Simulation summary

tetragonal Y5GeTe4 (space group #87), (001)-oriented surface, film thickness 6.0 Å
functional: hybrid DFT (HSE06)
work function: 3.25 eV